Calculated properties

According to transition-state theory on optB88-vdW//r²SCAN+rVV10, the reaction [C4H9S]* + Ru(EtCp)(NC4H4) → EtCp* + [C4H9S]Ru(NC4H4) (Ru(EtCp)(NC4H4) = (ethylcyclopentadienyl)(pyrrolyl)ruthenium) at a full inhibitor layer of butanethiol (bound by BuSH → C4H9S* + ½ H2; 5.6 per nm²), less one molecule per cell, on TiN(100) (clean surface) (cell footprint 1.78 nm², gas pressure set to 10 Pa) (remark: not checked against measurements; from a constrained structure, not a true saddle; its electronic state is in doubt; the final products' energy is unknown; the reference layer relaxed to a lower form; with estimated vibrations) has a log10 of the net rate per site in s⁻¹, ignoring competing reactions (150 °C) of -46.3, a log10 of the net rate per site in s⁻¹, ignoring competing reactions (250 °C) of -37.6 and a log10 of the net rate per site in s⁻¹, ignoring competing reactions (350 °C) of -31.7.